Simulation summary

- Y on free-standing graphene with an N_4 divacancy (N substituting rim carbons), where it lands, in a periodic sheet of 70 atoms: r²SCAN+rVV10 work function (on the atom's side) 2.71 eV
- Ru (#194), free-standing 1.15 nm diameter [10-10] nanowire, 36 atoms per repeat: r2SCAN (remark: this method missed its lab check on elements' work functions; magnetic here, unlike the bulk, perhaps spuriously) work function 4.38 eV
- RuSi (#221), free-standing 0.56 nm diameter [111] nanowire, 10 atoms per repeat, as Ru5Si5: RPBE on rescaled r²SCAN geometries (remark: this method missed its lab check on elements' work functions) work function 4.37 eV
- an adlayer of atomic N on N-terminated ε-TaN(10-11), 1.12 nm² cell: rev-vdW-DF2 (remark: the surface itself rearranges) work function (7.1 per nm²) 5.77 eV, mean Bader charge per adsorbate (7.1 per nm²) -1.26 e, work function (10.7 per nm²) 5.72 eV, mean Bader charge per adsorbate (10.7 per nm²) -1.10 e